Computed values

Calculations on P impurity at the Sigma 11 (113) symmetric tilt boundary about [1-10] in fcc Ir (one solute per 0.86 nm² of boundary area) with r2SCAN meta-GGA (remark: not checked against measurements) yield an E_seg^FS (substitutional site in bulk Ir → most stable site on either fracture surface, negative = bound) of -4.02 eV.